DFT results

We ran HSE06 on r2SCAN geometries on an In atom (neighbours O at 2.09, 2.15, 2.17 and 2.19 Å; nearest metal Zn at 2.97 Å; 2.38 Å from the defect) at an O vacancy holding one H (charge 0; as H on metal; the missing O was bonded to 1 In, 1 Ga and 2 Zn; nearest metals Ga at 1.8 Å, Zn at 1.9 Å, Zn at 2.2 Å, In at 2.4 Å and Zn at 3.4 Å) in a-InGaZnO₄ obtained at a quenching rate of 270 K ps⁻¹ (remark: not checked against measurements; a learned potential made the glass; it may ionize in a larger cell; this method's Ga and In couplings were 30 to 70% too small in two measured radicals; the isotropic part lacks core polarization; this form is never the stable one in HSE06) and found that its ¹¹⁵In Fermi contact hyperfine coupling is 1475 MHz, its smallest-magnitude eigenvalue of the In-115 hyperfine matrix is 1431 MHz, its intermediate-magnitude principal value of the ¹¹⁵In hyperfine tensor is 1434 MHz and its principal ¹¹⁵In hyperfine coupling constant of greatest magnitude is 1560 MHz.